Calculated properties

The reaction SiH3Cl(g) → SiH3* + Cl* (dissociative adsorption) at the two atoms of the upper terrace's last dimer (bare Si and bare Si) on Si(001)-(2×1) with SB steps having rebonded edges and H passivation away from the reaction site (4.73 nm² slab cell) was studied in RPBE//r2SCAN+rVV10 (remark: not checked against measurements), where its adsorption energy before reaction, E(adsorbed) − E(separated) equals 0.09 eV and its ΔE_rxn from the separated reactants to the product equals -1.80 eV.